Simulation summary

compound & space group & theory & result \\
\hline
AsS$_2$Te$_3$Y$_6$ & C2/m, #12 & r2SCAN+rVV10 & average Bader volume per Y atom 16.3 Å3; average Bader volume per As atom 32.9 Å3; average Bader volume per Te atom 39.2 Å3; average Bader volume per S atom 28.2 Å3 \\
BiF$_3$ & P$\bar{3}$c1, #165 & r2SCAN meta-GGA & average Bader volume per Bi atom 15.3 Å3; average Bader volume per F atom 12.0 Å3 \\